Calculated properties

At the DFT (r2SCAN) level, the (111) surface of MgNi3C (Pm-3m) (ending in C over MgNi3 and, on the other side, ending in MgNi3 over C) shows a surface energy averaged over both terminations of 1.83 J m-2 and a directionally averaged mean tensile surface stress f of 1.5 N/m.
According to DFT (r2SCAN), the (001) surface of Mn3B (Cmcm) (ending in Mn over Mn and, on the other side, ending in MnB over Mn) has a surface energy averaged over both terminations of 2.52 J m-2 and a directionally averaged mean tensile surface stress f of 1.3 N/m.